Relaxed structures from a DFT study of the gas-phase protolysis SiHCl2OCH3 + CH3OH → SiHCl(OCH3)2 + HCl

They can include metastable forms and fragments. Learned potentials proposed many of the starting structures.

A free molecule (2 C, 1 Cl, 7 H, 2 O and 1 Si atoms, singlet), relaxed in ωB97X-D3(BJ):
13
pbc="F F F"
C -2.281 0.144 -0.294
H -2.738 0.163 -1.294
H -2.331 1.154 0.144
H -2.857 -0.549 0.343
O -0.934 -0.283 -0.432
Si 0.091 -0.509 0.812
H -0.291 -1.636 1.676
Cl 0.075 1.202 1.961
O 1.576 -0.789 0.237
C 2.277 0.105 -0.619
H 2.422 1.083 -0.131
H 1.731 0.251 -1.565
H 3.261 -0.335 -0.837
